crystal, functional, remark, result
"film of Si3N4(11-20) (P63/m) on TiO2(100) (P42/mnm), coincidence cell 3", r2SCAN+rVV10 with HSE06 band edges, -, valence band discontinuity ΔEv (positive if higher in Si3N4) 0.328 eV; conduction band discontinuity ΔEc (positive if higher in Si3N4) 2.74 eV
"InPSb (Sb content 12.5%)/GaAsSb (Sb content 68.75%) interface, (110) orientation, at the in-plane lattice constant of InP0.625Sb0.375", HSE06 with spin–orbit coupling, -, valence band discontinuity ΔEv (positive if higher in InP0.875Sb0.125) -0.619 eV; computed energy gap of InP0.875Sb0.125 0.546 eV
"film of Zn2SnO4(101) (Imma) [spinel (111)] on Ar(111) (Fm-3m), coincidence cell 2", r2SCAN+rVV10 with HSE06 band edges, -, valence band discontinuity ΔEv (positive if higher in Zn2SnO4) 4.85 eV; conduction band discontinuity ΔEc (positive if higher in Zn2SnO4) -2.74 eV
"P6/mmm NbAu2(10-10) on P63/mmc Ru(10-11), fit 2", r2SCAN+rVV10, -, work of separation 5.39 J m-2; d_min (film–substrate) 2.42 Å; contact potential difference (CPD) -1.01 eV
Cu(100) (Fm-3m)/Ba2ZrS4(001) (I4/mmm) stack, r2SCAN+rVV10, this method failed a lab check: work of separation, work of separation 1.15 J m-2
"In0.375Al0.4375Ga0.1875As/In0.125Ga0.875As0.375Sb0.625 interface, (001) orientation, at the in-plane lattice constant of InP", HSE06 with spin–orbit coupling, -, conduction band discontinuity ΔEc (positive if higher in In0.125Ga0.875As0.375Sb0.625) 0.0297 eV; valence band discontinuity ΔEv (positive if higher in In0.375Al0.4375Ga0.1875As) -0.774 eV; computed energy gap of In0.375Al0.4375Ga0.1875As 1.28 eV; computed energy gap of In0.125Ga0.875As0.375Sb0.625 0.531 eV
film of BaNb4O6(100) (P4/mmm) on AgCuS(010) (Cmcm), r2SCAN+rVV10 with HSE06 band edges, this method failed a lab check: a barrier's change between two metals on one substrate, n-type Schottky barrier 0.403 eV; p-type Schottky barrier 0.725 eV
Nb/Ge(110) stack, r2SCAN with HSE06 band edges, -, n-type Schottky barrier 0.660 eV; p-type Schottky barrier -0.00724 eV